Calculated properties

1. BaPd (Pm-3m, no. 221): r²SCAN net magnetic moment 0.00 μB/atom